luzonite Ga0.75Al0.25As, palladium-on-aluminum substitution, alloy with ordered site occupancies | r²SCAN | net atomic charge of Pd from Bader analysis, defect charge state +2 -0.06 e | net atomic charge of Pd from Bader analysis, defect charge state -2 -0.20 e